{"formula": "RuIrCuAl(110) surface", "sg": "P4mm", "case": "film thickness 10.1 Å", "xc": "LDA", "workfunction [eV]": 4.93}